Q: What does PBEsol give for a single In adatom at a close-packed step of W(110)?
A: The adsorption energy difference between the foot of the step and the terrace (step minus terrace, negative if the step is favored) is -0.714 eV.

Task: estimate the PBEsol result for a lone Zr adatom at a square-microfaceted A step on Ir(111).
Answer: adsorption energy difference between the foot of the step and the terrace (step minus terrace, negative if the step is favored) -1.425 eV

Q: What does RPBE give for a lone Ag adatom at a square-microfaceted A step on Zr(0001) (remark: the slab's magnetism may be an artefact)?
A: The adsorption energy difference between the foot of the step and the terrace (step minus terrace, negative if the step is favored) is -0.288 eV.

Task: estimate the r2SCAN+rVV10 result for a lone Nb adatom at a step of Pt(100) whose edge runs along a close-packed row (remark: the adatom is metastable, as it's lower once it enters or rearranges the surface).
Answer: adsorption energy difference between the foot of the step and the terrace (step minus terrace, negative if the step is favored) -0.426 eV